Relaxed structures from a DFT study of these cases:
- an O vacancy with added NH near the interface of amorphous La2O3 on amorphous SiO2
- an O vacancy near the interface of amorphous La2O3 on amorphous SiO2

They can include metastable forms and reference structures, such as a clean host or a free molecule. Learned potentials proposed many of the starting structures, and made any amorphous part.

A periodic cell (HLa36NO123Si35, charge +3, net moment 1 μB), relaxed in r2SCAN:
196
Lattice="11 0 0 0 11 0 0 0 26.0342" pbc="T T T"
La 4.904 10.51 0.033
La 1.333 0.926 0.335
O 4.719 5.818 0.268
O 5.815 8.174 0.296
O 0.925 8.225 0.354
O 7.435 10.908 0.649
O 2.752 3.448 0.677
O 9.992 0.492 0.825
La 8.745 3.029 0.753
La 10.274 6.487 0.819
O 0.17 3.398 0.896
O 2.982 10.515 1.026
La 2.762 7.054 1.331
O 5.98 3.223 1.506
O 8.686 4.979 2.188
La 7.288 9.018 2.423
O 5.33 10.641 2.448
O 0.879 6.101 2.514
O 9.49 8.225 2.48
La 6.256 5.331 2.627
O 1.359 1.204 2.885
O 8.571 2.102 2.901
La 2.22 3.925 3.058
O 3.917 5.619 3.164
La 10.146 0.201 3.265
La 6.396 1.577 3.307
O 2.667 8.309 3.291
La 3.008 10.582 3.367
O 6.308 7.513 3.939
La 0.119 7.601 4.143
La 9.336 4.079 4.302
O 6.801 3.994 4.409
O 8.052 10.249 4.381
O 3.418 2.759 4.694
O 0.474 9.88 4.699
O 0.777 4.164 4.949
La 4.026 7.284 4.911
O 10.22 1.806 5.007
La 1.416 1.842 5.649
O 9.262 6.318 5.59
O 6.186 1.352 5.665
O 3.051 10.822 5.802
La 7.533 8.358 5.974
La 5.209 3.528 6.073
O 1.68 7.458 6.073
La 8.522 0.93 6.329
O 3.956 5.549 6.529
O 5.33 8.246 6.773
La 1.586 5.284 6.91
La 1.387 9.618 6.93
La 4.935 10.836 7.242
O 8.772 3.042 7.519
O 7.35 10.442 7.66
O 10.505 10.954 7.655
O 1.542 2.892 7.758
La 8.735 5.601 7.853
O 6.34 4.83 8.098
O 4.953 2.1 8.199
O 8.293 7.803 8.179
La 4.903 6.553 8.509
O 10.942 5.352 8.621
O 3.036 10.096 8.583
La 7.056 2.771 9.172
La 10.562 2.798 9.183
O 2.889 5.49 9.164
La 9.15 9.796 9.185
La 3.195 3.028 9.427
O 8.942 1.266 10.049
O 8.603 4.366 10.149
La 1.065 6.025 10.519
O 3.877 8.165 10.572
O 0.19 8.778 10.554
La 2.318 10.171 10.729
O 1.012 3.751 10.812
O 2.395 1.395 10.87
O 6.105 6.493 11.36
O 6.439 2.214 11.458
O 8.321 9.744 11.457
O 4.128 3.722 11.644
N 3.286 7.523 11.57
La 6.3 8.684 11.912
La 8.078 5.256 12.121
La 8.485 1.082 12.245
H 2.836 8.211 12.22
O 4.676 10.416 12.304
Si 5.38 2.981 12.394
La 1.888 2.693 12.675
O 10.622 6.265 12.694
La 10.206 8.752 12.708
O 0.071 1.296 12.998
La 4.444 5.809 13.082
O 1.541 9.535 13.095
O 8.869 3.278 13.238
O 6.102 4.186 13.203
O 1.959 5.152 13.179
O 4.601 1.919 13.376
O 8.134 7.601 13.375
Si 4.683 0.302 13.643
Si 0.564 5.63 13.866
O 9.46 10.64 14.021
O 5.697 7.638 14.058
Si 10.611 0.686 14.448
O 6.084 0.05 14.479
O 3.307 0.085 14.469
Si 2.04 10.069 14.532
O 10.818 4.38 14.603
Si 9.488 3.41 14.721
Si 7.187 7.687 14.708
O 0.91 6.775 14.996
O 0.843 10.943 15.226
O 10.009 1.972 15.274
O 2.541 8.79 15.395
O 3.508 6.262 15.47
O 7.433 9.061 15.526
O 8.328 4.003 15.7
O 7.563 6.478 15.702
Si 2.216 7.278 15.814
Si 6.702 10.45 15.888
O 5.674 4.768 16.144
Si 7.294 5.052 16.389
O 7.76 0.447 16.599
Si 4.265 5.366 16.671
O 5.464 10.201 16.892
O 3.169 4.234 17.012
O 2.087 7.246 17.419
O 0.961 2.895 17.714
O 4.507 6.382 17.898
Si 8.271 1.113 17.989
O 9.88 1.314 18.042
O 7.603 5.094 17.978
O 7.538 2.54 18.214
Si 2.373 3.495 18.221
Si 5.192 9.842 18.446
Si 3.347 7.398 18.451
O 3.9 8.891 18.511
O 3.37 2.321 18.684
Si 10.748 2.503 18.726
Si 8.129 3.88 18.92
O 9.746 3.766 18.952
O 6.503 9.096 19.082
O 4.863 0.202 19.259
O 7.891 0.245 19.282
O 1.961 4.521 19.415
Si 3.78 1.25 19.816
O 2.885 6.927 19.895
Si 7.601 9.857 20.015
O 0.396 2.087 20.157
O 2.467 0.445 20.308
O 9.027 9.132 20.3
O 7.576 4.04 20.43
Si 2.535 5.503 20.561
O 4.427 2.118 21.036
O 3.908 4.796 21.044
Si 1.109 0.938 21.055
O 0.345 8.149 21.242
O 0.046 10.743 21.163
Si 10.266 9.35 21.347
O 6.826 10.15 21.407
O 1.542 5.886 21.795
Si 4.415 3.51 21.85
Si 7.444 3.813 22.012
Si 1.364 7.442 22.288
O 2.891 8.056 22.308
O 1.612 1.529 22.484
O 8.031 2.37 22.501
O 5.873 3.824 22.452
O 8.131 5.031 22.813
O 9.597 9.378 22.813
Si 6.329 10.063 22.907
O 3.462 3.368 23.164
O 4.787 9.642 23.178
Si 3.882 8.333 23.528
O 6.411 0.518 23.628
Si 2.427 2.205 23.7
O 7.196 8.983 23.743
O 0.839 7.749 23.79
Si 7.583 1.642 23.885
O 4.87 7.128 23.964
Si 8.777 8.7 23.992
O 9.03 7.122 24.143
Si 8.327 5.659 24.282
O 8.834 0.863 24.581
O 1.3 2.992 24.607
O 3.342 1.358 24.739
O 0.943 10.341 24.728
O 7.018 2.696 24.947
O 3.04 8.676 24.893
Si 1.33 8.83 24.953
O 6.897 5.927 25.05
O 9.242 4.839 25.284
Si 5.601 6.857 25.41
O 9.159 9.333 25.436
La 4.888 3.547 25.558
O 1.375 5.542 25.811
Si 8.852 10.872 25.905
Si 1.357 3.963 25.967

A periodic cell (HLa36NO123Si35, charge +1, net moment 1 μB), relaxed in r2SCAN:
196
Lattice="11 0 0 0 11 0 0 0 26.0342" pbc="T T T"
La 4.867 10.521 0.092
O 4.704 5.721 0.242
O 0.917 8.202 0.345
La 1.363 0.939 0.366
O 5.812 8.066 0.379
O 2.707 3.446 0.668
O 7.46 10.869 0.652
O 10.003 0.491 0.826
La 8.713 3.039 0.818
La 10.289 6.452 0.825
O 0.147 3.428 0.877
O 2.918 10.4 1.054
La 2.807 7.069 1.298
O 6.236 3.345 1.499
O 8.759 4.958 2.264
La 7.285 9.027 2.408
O 0.943 6.099 2.472
O 9.497 8.164 2.474
O 5.349 10.515 2.525
La 6.293 5.385 2.604
O 1.338 1.23 2.88
O 8.501 2.024 2.974
La 2.205 3.963 3.042
O 3.937 5.628 3.13
La 6.265 1.625 3.233
La 10.153 0.214 3.276
O 2.652 8.265 3.298
La 2.969 10.559 3.382
O 6.328 7.479 3.936
La 0.199 7.602 4.08
O 6.773 4.029 4.412
La 9.28 4.044 4.409
O 8.124 10.088 4.476
O 0.564 9.864 4.566
O 3.416 2.818 4.681
La 4.037 7.28 4.921
O 10.241 1.795 5.047
O 0.761 4.23 4.956
O 6.147 1.313 5.601
La 1.451 1.915 5.647
O 9.151 6.278 5.675
O 2.997 10.902 5.777
La 7.595 8.158 5.852
La 5.218 3.558 6.089
O 1.669 7.473 6.062
La 8.467 0.86 6.274
O 3.953 5.572 6.518
O 5.342 8.314 6.732
La 1.323 9.631 6.881
La 1.581 5.324 6.962
La 4.877 10.853 7.241
O 10.233 10.591 7.443
O 8.762 3.013 7.477
O 1.481 2.93 7.775
La 8.66 5.588 7.986
O 4.869 2.118 8.139
O 6.338 4.775 8.09
O 7.221 0.091 8.157
O 8.028 7.82 8.218
O 2.895 10.234 8.512
La 4.97 6.578 8.55
O 10.944 5.474 8.683
La 7.06 2.509 9.088
O 2.928 5.511 9.16
La 9.015 9.814 9.223
La 10.539 2.933 9.289
La 3.165 3.007 9.436
O 8.633 4.276 10.12
O 9.13 1.239 10.153
O 4.144 8.319 10.389
La 1.175 6.149 10.559
O 0.182 8.711 10.575
La 2.396 10.046 10.726
O 1.087 3.797 10.828
O 2.424 1.337 10.903
O 6.191 6.41 11.242
O 6.458 2.218 11.445
N 3.519 7.632 11.515
O 8.287 9.748 11.519
O 4.141 3.721 11.609
La 6.194 8.628 11.802
La 8.064 5.229 12.079
La 8.497 1.067 12.284
H 3.384 8.342 12.258
O 4.684 10.431 12.345
Si 5.398 3.002 12.369
La 1.933 2.658 12.666
O 10.658 6.267 12.678
La 10.19 8.748 12.708
La 4.399 5.849 12.969
O 0.06 1.385 13.075
O 1.48 9.634 13.117
O 6.1 4.215 13.178
O 1.97 5.132 13.215
O 8.851 3.281 13.266
O 4.612 1.95 13.366
O 8.163 7.511 13.375
Si 4.682 0.339 13.659
Si 0.569 5.63 13.865
O 5.699 7.609 14.006
O 9.494 10.657 14.066
O 3.301 0.136 14.487
O 6.067 0.125 14.529
Si 10.614 0.732 14.501
Si 2.02 10.131 14.542
O 10.792 4.417 14.635
Si 9.474 3.435 14.738
Si 7.18 7.669 14.66
O 0.912 6.795 14.986
O 0.858 0.016 15.291
O 9.974 2.003 15.335
O 2.526 8.831 15.384
O 7.42 9.072 15.443
O 3.512 6.298 15.452
O 8.312 4.044 15.712
O 7.505 6.527 15.757
Si 2.219 7.311 15.788
Si 6.697 10.439 15.878
O 5.657 4.756 16.152
Si 7.267 5.077 16.395
O 7.761 0.402 16.632
Si 4.25 5.384 16.639
O 5.47 10.152 16.892
O 3.144 4.259 16.99
O 2.086 7.274 17.399
O 0.963 2.887 17.695
O 4.497 6.384 17.883
Si 8.269 1.096 18
O 7.573 5.092 17.991
O 9.879 1.294 18.051
O 7.539 2.528 18.207
Si 2.371 3.499 18.197
Si 3.338 7.396 18.44
Si 5.193 9.831 18.448
O 3.9 8.885 18.539
O 3.377 2.324 18.645
Si 10.743 2.502 18.7
O 9.746 3.772 18.9
Si 8.126 3.874 18.905
O 6.505 9.098 19.099
O 4.855 0.203 19.24
O 7.889 0.253 19.312
O 1.959 4.504 19.41
Si 3.769 1.254 19.788
O 2.87 6.91 19.878
Si 7.602 9.857 20.035
O 0.378 2.099 20.139
O 2.446 0.457 20.269
O 9.029 9.124 20.293
O 7.614 4.017 20.428
Si 2.525 5.492 20.559
Si 1.092 0.947 21.03
O 4.408 2.119 21.008
O 3.893 4.789 21.057
O 0.032 10.748 21.139
O 0.362 8.161 21.23
Si 10.267 9.348 21.345
O 6.835 10.136 21.429
O 1.521 5.884 21.78
Si 4.411 3.495 21.855
Si 7.461 3.78 22.01
Si 1.368 7.442 22.287
O 2.907 8.022 22.308
O 1.585 1.545 22.45
O 5.884 3.795 22.41
O 8.046 2.333 22.483
O 8.145 4.995 22.814
O 9.591 9.371 22.804
Si 6.327 10.063 22.931
O 3.468 3.33 23.164
O 4.785 9.629 23.16
Si 3.887 8.322 23.54
O 6.401 0.529 23.626
Si 2.396 2.196 23.688
O 0.826 7.766 23.774
O 7.202 8.994 23.769
Si 7.607 1.622 23.887
O 4.876 7.131 23.991
Si 8.783 8.686 23.995
O 9.032 7.106 24.095
Si 8.332 5.641 24.281
O 8.842 0.801 24.554
O 1.276 3 24.58
O 3.268 1.3 24.706
O 0.918 10.344 24.741
O 7.082 2.703 24.93
O 3.018 8.674 24.878
O 6.916 5.927 25.041
Si 1.314 8.837 24.957
O 9.245 4.834 25.293
Si 5.592 6.786 25.435
O 9.188 9.304 25.437
La 4.887 3.338 25.668
O 1.368 5.55 25.765
Si 1.336 3.975 25.941
Si 8.875 10.849 25.906

A periodic cell (HLa36NO123Si35, charge -2), relaxed in r2SCAN:
196
Lattice="11 0 0 0 11 0 0 0 26.0342" pbc="T T T"
Si 1.36 3.925 0.06
La 4.905 10.452 0.124
O 5.694 8.097 0.263
O 0.939 8.239 0.359
La 1.332 0.908 0.469
O 7.402 10.826 0.567
O 9.966 0.451 0.786
La 8.718 3.021 0.801
O 2.715 3.349 0.818
O 0.11 3.315 0.88
La 10.319 6.475 0.975
O 3.003 10.512 1.086
La 2.823 7.067 1.43
O 6.105 3.274 1.486
O 8.776 4.941 2.225
O 5.383 10.607 2.439
O 9.447 8.226 2.502
La 7.208 8.998 2.568
O 0.888 6.233 2.666
O 8.56 2.021 2.84
La 6.425 5.348 2.76
O 1.262 1.006 2.87
O 4.056 5.651 2.902
La 10.082 0.038 3.261
O 3.095 8.363 3.298
La 6.301 1.604 3.393
La 2.603 3.817 3.364
La 3.081 10.655 3.533
O 6.406 7.435 4.027
O 4.005 2.201 4.09
La 10.901 7.511 4.349
La 9.431 3.832 4.372
O 6.824 4.003 4.464
O 8.013 10.109 4.472
O 0.44 9.804 4.722
O 0.855 3.724 4.935
O 10.081 1.565 5.008
La 4.029 7.122 4.965
O 3.555 4.853 5.58
O 9.507 5.892 5.557
O 6.424 1.435 5.694
La 1.204 1.472 5.875
O 1.751 7.289 5.946
O 2.974 10.726 5.97
La 5.273 3.385 6.181
La 7.578 8.365 6.16
La 8.495 0.829 6.484
La 1.521 5.103 6.803
O 5.271 8.061 6.849
La 1.101 9.319 7.03
O 9.716 8.388 7.234
O 8.785 3.093 7.44
O 10.752 0.415 7.645
O 7.359 10.139 7.645
O 1.618 2.813 7.718
La 4.783 10.376 7.668
La 8.791 5.58 7.857
O 6.233 4.791 8.051
O 4.986 1.889 8.247
O 10.892 5.183 8.534
O 2.712 9.678 8.566
O 2.908 5.409 8.859
La 4.934 6.735 9.009
La 10.601 2.685 9.091
La 7.045 2.793 9.156
La 9.333 9.716 9.219
La 3.243 2.952 9.394
O 5.081 9.062 9.767
O 8.878 1.253 9.921
O 8.602 4.3 10.074
La 1.092 5.997 10.437
O 0.176 8.853 10.507
O 1.147 3.649 10.718
O 2.615 1.216 10.841
La 2.737 9.789 10.805
O 5.938 6.44 11.191
N 2.992 7.303 11.391
O 6.493 2.343 11.486
O 8.461 9.904 11.486
O 4.147 3.759 11.573
La 6.365 8.764 11.598
La 8.032 5.374 11.949
La 8.534 1.153 12.17
H 2.373 7.591 12.174
Si 5.409 3.12 12.395
O 4.853 10.496 12.384
La 2.011 2.542 12.556
La 10.229 8.744 12.616
O 10.756 6.237 12.65
La 4.286 5.999 12.894
O 10.992 1.456 12.983
O 1.525 9.686 13.101
O 8.848 3.409 13.213
O 6.067 4.352 13.191
O 4.649 2.028 13.383
O 1.937 4.898 13.398
O 8.196 7.548 13.375
Si 4.76 0.416 13.668
Si 0.572 5.592 13.895
O 5.689 7.701 13.931
O 9.495 10.698 14.045
Si 10.589 0.805 14.424
O 3.361 0.172 14.47
Si 2.041 10.216 14.511
O 6.113 0.262 14.599
Si 7.147 7.713 14.598
Si 9.407 3.514 14.705
O 10.638 4.584 14.779
O 0.954 6.841 14.944
O 0.893 0.171 15.203
O 9.942 2.072 15.274
O 2.469 8.941 15.444
O 7.401 9.094 15.444
O 3.525 6.413 15.477
O 8.201 4.014 15.704
O 7.43 6.554 15.718
Si 2.206 7.397 15.779
Si 6.723 10.474 15.878
O 5.608 4.769 16.203
Si 7.22 5.108 16.36
Si 4.219 5.451 16.631
O 7.802 0.388 16.683
O 5.476 10.205 16.891
O 3.088 4.345 16.988
O 2.065 7.341 17.402
O 0.964 2.904 17.741
O 4.47 6.421 17.908
Si 8.281 1.141 18.015
O 7.577 5.144 17.965
O 9.891 1.333 18.101
O 7.551 2.575 18.195
Si 2.364 3.56 18.196
Si 3.317 7.447 18.436
Si 5.191 9.882 18.434
O 3.399 2.403 18.638
O 3.904 8.929 18.553
Si 10.743 2.548 18.748
O 9.747 3.822 18.916
Si 8.122 3.932 18.882
O 6.513 9.16 19.083
O 4.843 0.253 19.233
O 7.875 0.341 19.351
O 1.943 4.548 19.424
Si 3.777 1.325 19.778
O 2.84 6.963 19.876
Si 7.6 9.921 20.023
O 0.36 2.162 20.206
O 2.445 0.55 20.27
O 9.039 9.198 20.252
O 7.608 4.064 20.41
Si 2.511 5.546 20.562
O 4.429 2.182 20.993
Si 1.106 1.008 21.078
O 3.877 4.843 21.061
O 0.067 10.783 21.148
O 0.306 8.183 21.236
Si 10.253 9.407 21.335
O 6.831 10.171 21.414
O 1.506 5.931 21.783
Si 4.407 3.55 21.856
Si 7.458 3.815 21.995
Si 1.329 7.487 22.292
O 2.841 8.121 22.259
O 5.882 3.872 22.387
O 1.618 1.563 22.508
O 8.015 2.354 22.457
O 8.171 4.993 22.814
O 9.538 9.453 22.767
Si 6.288 10.124 22.905
O 4.737 9.712 23.069
O 3.472 3.364 23.158
Si 3.858 8.4 23.469
O 6.351 0.59 23.58
Si 2.44 2.218 23.757
O 4.894 7.217 23.812
O 0.816 7.775 23.789
O 7.157 9.066 23.756
Si 7.563 1.661 23.873
O 8.969 7.15 23.946
Si 8.741 8.726 23.948
Si 8.315 5.693 24.272
O 8.791 0.825 24.531
O 1.351 3.033 24.655
O 0.955 10.362 24.718
O 3.364 1.359 24.757
O 3.037 8.7 24.842
O 7.021 2.746 24.897
O 6.861 5.973 24.966
Si 1.328 8.855 24.973
O 9.223 4.942 25.319
Si 5.514 6.836 25.297
O 9.186 9.308 25.381
La 4.858 3.493 25.706
Si 8.832 10.838 25.875
O 1.377 5.502 25.95
O 4.538 5.772 26.005

A periodic cell (HLa36NO123Si35, charge +3, net moment 1 μB), relaxed in r2SCAN:
196
Lattice="11 0 0 0 11 0 0 0 26.0342" pbc="T T T"
Si 1.202 3.964 0.077
O 4.457 5.943 0.126
O 5.818 8.196 0.092
La 1.205 0.819 0.347
O 0.779 8.21 0.28
O 7.292 0.051 0.631
La 8.648 2.974 0.729
O 9.883 0.401 0.804
O 2.669 3.729 0.798
La 10.033 6.549 0.814
O 2.874 10.358 0.932
O 0.057 3.277 1.014
La 2.486 6.897 1.169
O 5.613 3.304 1.789
O 8.732 4.998 2.154
La 7.136 8.947 2.182
O 5.251 10.367 2.266
O 0.623 5.985 2.463
O 1.213 0.842 2.745
O 9.438 8.34 2.725
O 8.65 2.121 2.816
La 3.392 3.498 3.127
La 6.342 1.327 3.176
O 2.654 7.929 3.232
La 10.055 10.968 3.247
La 3.03 10.36 3.256
La 6.801 5.272 3.448
La 10.473 3.829 3.608
O 6.232 7.568 3.744
O 3.905 1.535 4.001
La 0.287 7.48 4.184
O 7.768 10.481 4.187
O 4.511 5.079 4.51
O 1.643 3.491 4.619
O 0.596 9.873 4.816
O 10.396 1.716 4.983
O 6.745 2.53 5.109
La 4.084 7.47 5.075
O 10.568 5.447 5.32
La 1.583 1.331 5.478
O 7.45 5.626 5.539
La 7.582 8.493 5.78
O 3.425 9.863 5.793
La 8.408 1.286 6.128
O 1.937 7.22 6.089
La 5.664 4.054 6.487
La 1.713 4.91 6.586
O 5.533 8.063 6.914
La 1.355 9.309 7.033
O 9.282 8.005 7.248
La 9.079 5.56 7.288
O 7.478 10.387 7.3
O 1.868 2.53 7.462
O 8.867 3.063 7.588
O 10.695 0.125 7.743
La 4.964 10.307 7.653
O 3.832 4.93 7.821
O 5.47 2.205 8.193
O 0.176 4.936 8.287
O 6.759 5.141 8.319
O 2.812 10.122 8.577
La 10.855 2.355 8.792
La 9.187 9.88 8.931
La 5.128 6.682 8.98
La 3.454 2.845 9.234
La 7.379 3.111 9.402
O 5.236 9.103 9.737
O 9.03 1.323 9.982
O 10.919 8.375 10.309
O 9.063 4.766 10.422
H 0.884 8.214 10.385
O 1.214 3.397 10.507
La 0.412 5.537 10.517
O 2.978 6.232 10.49
O 2.874 1.211 10.846
La 3.071 9.969 10.851
N 2.695 7.444 11.035
O 6.07 6.577 11.169
O 8.581 9.78 11.339
O 4.248 3.768 11.448
O 6.676 2.51 11.633
La 6.458 8.837 11.734
La 8.668 1.162 12.206
La 8.024 5.362 12.344
O 5.007 10.596 12.348
Si 5.437 3.192 12.415
La 2.077 2.537 12.497
La 4.178 6.053 12.691
La 10.22 8.748 12.725
O 10.463 6.212 12.769
O 1.529 9.69 12.922
O 0.096 1.443 13.045
O 1.756 4.966 13.059
O 5.927 4.482 13.25
O 8.897 3.334 13.306
O 4.659 2.087 13.357
O 8.13 7.708 13.4
Si 4.799 0.484 13.665
O 5.625 7.694 13.847
Si 0.49 5.573 13.873
O 9.54 10.675 13.989
O 3.325 0.186 14.282
Si 2.076 10.137 14.373
Si 10.659 0.749 14.464
O 6.093 0.302 14.633
Si 7.037 7.739 14.633
Si 9.473 3.437 14.807
O 10.737 4.481 14.811
O 0.965 6.835 14.822
O 2.617 8.824 15.168
O 0.913 10.973 15.173
O 9.998 1.98 15.334
O 3.505 6.251 15.35
O 7.228 9.088 15.512
O 7.38 6.479 15.595
O 8.255 4.014 15.727
Si 2.263 7.331 15.654
Si 6.645 10.52 15.957
O 5.614 4.683 16.203
Si 7.204 5.073 16.368
Si 4.197 5.346 16.582
O 7.795 0.385 16.693
O 3.068 4.242 16.942
O 5.38 10.348 16.945
O 2.07 7.359 17.255
O 0.903 2.851 17.739
O 4.417 6.385 17.808
Si 8.23 1.163 18.039
O 7.568 5.178 17.955
O 9.835 1.327 18.158
O 7.513 2.61 18.154
Si 2.316 3.499 18.171
Si 3.281 7.424 18.349
O 3.858 8.903 18.489
Si 5.104 9.908 18.471
O 3.329 2.354 18.682
Si 10.694 2.55 18.783
O 9.701 3.832 18.94
Si 8.083 3.949 18.88
O 6.447 9.181 19.069
O 1.887 4.534 19.35
O 4.732 0.213 19.354
O 7.76 0.391 19.367
O 2.765 6.946 19.779
Si 3.664 1.3 19.856
Si 7.498 9.965 20.026
O 0.302 2.194 20.253
O 8.925 9.264 20.333
O 2.332 0.526 20.354
O 7.512 4.054 20.395
Si 2.413 5.543 20.483
Si 1.006 1.035 21.143
O 4.275 2.18 21.09
O 3.747 4.854 21.084
O 0.231 8.255 21.19
O 10.924 10.855 21.299
Si 10.156 9.446 21.387
O 6.674 10.232 21.392
O 1.37 5.934 21.674
Si 4.287 3.581 21.888
Si 7.337 3.836 21.97
Si 1.227 7.475 22.195
O 2.759 8.078 22.212
O 5.771 3.908 22.411
O 7.864 2.381 22.503
O 1.548 1.609 22.572
O 8.07 5.021 22.788
O 9.492 9.35 22.859
Si 6.173 10.093 22.874
O 4.626 9.679 23.142
O 3.397 3.436 23.259
Si 3.756 8.325 23.43
O 6.27 0.519 23.651
O 0.712 7.713 23.715
O 7.041 8.98 23.656
Si 2.367 2.266 23.797
O 4.786 7.144 23.811
Si 7.43 1.658 23.887
Si 8.595 8.69 23.988
O 8.819 7.116 24.212
Si 8.165 5.62 24.275
O 8.71 0.892 24.562
O 0.834 10.307 24.651
O 3.288 1.409 24.829
O 1.24 2.983 24.759
O 2.91 8.596 24.812
Si 1.207 8.796 24.867
O 6.864 2.688 24.981
O 6.674 5.801 24.966
O 9.071 4.832 25.31
Si 5.464 6.869 25.286
O 8.907 9.328 25.458
La 4.832 3.666 25.651
O 1.008 5.512 25.808
La 4.755 10.476 25.925
Si 8.7 10.9 25.883

A periodic cell (HLa36NO123Si35, charge +3, net moment 1 μB), relaxed in r2SCAN:
196
Lattice="11 0 0 0 11 0 0 0 26.0342" pbc="T T T"
Si 1.193 3.962 0.053
O 5.852 8.173 0.141
O 4.495 5.924 0.166
La 1.237 0.824 0.337
O 0.808 8.225 0.277
O 7.311 10.983 0.611
La 8.665 2.962 0.722
O 9.883 0.448 0.798
O 2.667 3.717 0.757
La 10.055 6.556 0.774
O 2.929 10.379 0.939
O 0.059 3.283 1.007
La 2.502 6.899 1.154
O 5.573 3.318 1.822
O 8.733 5.017 2.079
La 7.189 8.945 2.233
O 5.29 10.372 2.328
O 0.642 6.005 2.438
O 1.229 0.847 2.715
O 9.494 8.369 2.68
O 8.546 2.175 2.857
La 3.31 3.524 3.095
La 10.077 0.015 3.237
O 2.702 7.932 3.221
La 6.319 1.301 3.305
La 6.723 5.258 3.263
La 3.031 10.37 3.27
La 10.36 3.897 3.649
O 6.332 7.547 3.854
O 3.819 1.593 4.037
La 0.33 7.523 4.141
O 7.844 10.434 4.195
O 4.542 5.037 4.468
O 1.59 3.563 4.624
O 0.64 9.911 4.804
O 10.402 1.744 4.942
La 4.126 7.458 5.083
O 7.536 4.865 5.261
O 10.556 5.547 5.282
La 1.591 1.411 5.473
O 6.507 1.917 5.472
La 7.619 8.579 5.828
O 3.494 9.851 5.771
O 1.967 7.259 6.085
La 8.514 1.174 6.239
La 5.611 3.85 6.407
La 1.672 4.96 6.6
O 5.572 8.056 6.905
La 1.441 9.372 6.995
La 8.993 5.446 7.133
O 9.227 7.899 7.287
O 7.527 10.32 7.39
O 1.842 2.594 7.461
O 8.875 3.005 7.63
La 5.021 10.409 7.631
O 10.686 0.087 7.766
O 3.821 4.957 7.79
O 6.726 5.09 8.141
O 0.042 4.91 8.213
O 5.384 2.165 8.325
O 2.846 10.34 8.518
La 10.854 2.345 8.854
La 5.15 6.67 8.892
La 9.306 9.686 9.013
La 3.404 2.937 9.252
La 7.349 3.12 9.405
O 5.15 9.132 9.721
O 9.025 1.42 10.059
O 2.793 6.529 10.215
O 8.906 4.867 10.413
La 0.149 5.695 10.39
O 10.807 8.222 10.421
O 1.139 3.54 10.52
La 3.065 10.139 10.784
O 2.778 1.316 10.861
N 2.642 7.473 11.146
H 1.655 7.822 11.085
O 5.964 6.577 11.165
O 8.482 9.813 11.307
O 4.177 3.858 11.491
O 6.609 2.587 11.639
La 6.404 8.851 11.695
La 8.57 1.153 12.227
O 4.987 10.654 12.317
Si 5.363 3.232 12.432
La 7.963 5.367 12.396
La 1.951 2.67 12.496
La 10.211 8.729 12.626
La 4.179 6.076 12.782
O 10.439 6.187 12.792
O 1.576 9.662 12.855
O 0.055 1.428 13.003
O 1.82 5.07 13.106
O 8.87 3.344 13.3
O 5.859 4.499 13.309
O 4.591 2.113 13.356
O 8.086 7.716 13.36
Si 4.765 0.512 13.657
Si 0.494 5.588 13.883
O 5.598 7.702 13.862
O 9.493 10.665 13.95
O 3.318 0.161 14.291
Si 2.067 10.114 14.325
Si 10.624 0.721 14.417
O 6.072 0.333 14.616
Si 7.031 7.763 14.618
Si 9.482 3.424 14.788
O 10.796 4.407 14.762
O 0.918 6.819 14.892
O 2.594 8.802 15.135
O 0.882 10.934 15.106
O 9.975 1.954 15.304
O 3.496 6.26 15.375
O 7.215 9.117 15.487
O 7.386 6.502 15.579
O 8.291 4.051 15.719
Si 2.238 7.331 15.675
Si 6.626 10.545 15.939
O 5.632 4.71 16.216
Si 7.226 5.098 16.366
Si 4.209 5.359 16.6
O 7.772 0.402 16.692
O 5.365 10.355 16.93
O 3.087 4.248 16.955
O 2.076 7.387 17.277
O 0.912 2.859 17.733
O 4.425 6.399 17.823
Si 8.228 1.174 18.035
O 7.594 5.196 17.952
O 9.836 1.337 18.137
O 7.517 2.624 18.149
Si 2.325 3.5 18.175
Si 3.291 7.439 18.366
O 3.876 8.914 18.515
Si 5.12 9.919 18.464
O 3.335 2.351 18.681
Si 10.701 2.55 18.774
O 9.711 3.832 18.945
Si 8.094 3.959 18.877
O 6.476 9.198 19.038
O 4.761 0.224 19.354
O 7.776 0.405 19.374
O 1.896 4.531 19.358
O 2.77 6.949 19.79
Si 3.679 1.3 19.854
Si 7.527 9.964 20.01
O 0.314 2.181 20.239
O 2.35 0.516 20.346
O 8.961 9.264 20.295
O 7.514 4.061 20.39
Si 2.426 5.542 20.488
Si 1.023 1.028 21.132
O 4.281 2.183 21.09
O 3.768 4.858 21.078
O 0.268 8.252 21.181
O 10.944 10.848 21.294
Si 10.181 9.434 21.364
O 6.71 10.18 21.391
O 1.386 5.927 21.683
Si 4.294 3.583 21.888
Si 7.343 3.845 21.966
Si 1.254 7.471 22.197
O 2.794 8.053 22.227
O 5.779 3.901 22.415
O 7.886 2.401 22.51
O 1.566 1.608 22.557
O 8.062 5.046 22.772
O 9.499 9.323 22.826
Si 6.2 10.087 22.874
O 4.657 9.663 23.144
O 3.397 3.448 23.253
Si 3.788 8.312 23.445
O 6.276 0.532 23.616
O 0.73 7.724 23.713
O 7.069 9.009 23.703
Si 2.373 2.27 23.786
O 4.817 7.137 23.849
Si 7.441 1.657 23.881
Si 8.629 8.687 23.987
O 8.831 7.111 24.22
Si 8.182 5.61 24.27
O 8.715 0.875 24.548
O 0.865 10.317 24.642
O 1.228 2.975 24.738
O 3.301 1.424 24.822
O 2.934 8.594 24.82
Si 1.234 8.805 24.862
O 6.872 2.666 24.994
O 6.705 5.787 24.992
O 9.104 4.801 25.272
Si 5.498 6.854 25.322
O 8.995 9.326 25.443
La 4.833 3.642 25.656
O 1.021 5.514 25.783
Si 8.727 10.887 25.872
La 4.814 10.466 25.951
